1. Mg₄ZnO₅ in #63, Al_Mg defect: a hydrogen-like model (on r²SCAN's band mass) (remark: a hydrogen-like estimate) depth of the deepest CTL from the closest band edge (HSE06 hybrid functional) 0.08 eV, aluminum donor binding energy below the conduction band edge with the HSE06 hybrid functional 0.08 eV
2. Bi3InTe6 in R3m, Br on Te's site: a hydrogen-like model (on r²SCAN+rVV10's band mass) (remark: a hydrogen-like estimate) depth of the deepest CTL from the closest band edge (HSE06 hybrid functional) 0.00 eV, bromine donor binding energy below the conduction band edge with the HSE06 hybrid functional 0.00 eV
3. zinc blende cadmium selenide in #216, Cl_Se defect: a hydrogen-like model (on r²SCAN+rVV10's band mass) (remark: a hydrogen-like estimate) depth of the deepest CTL from the closest band edge (HSE06 hybrid functional) 0.01 eV, chlorine donor binding energy below the conduction band edge with the HSE06 hybrid functional 0.01 eV
4. ZrSi₃S₈ in #14, F_S defect: the study of a defect in HSE06 (with r²SCAN+rVV10's lattice and size correction) depth of the deepest CTL from the closest band edge (HSE06 hybrid functional) 0.24 eV, fluorine donor binding energy below the conduction band edge with the HSE06 hybrid functional 0.24 eV